Within HSE, Sc incorporated on the Si sublattice in beta-Si3N4 (charge 0, spin 1/2, about Cs symmetry) is found to have a total nitrogen spin population of 1.00 electrons, a total scandium spin population of -0.01 electrons and a total silicon spin population of 0.00 electrons.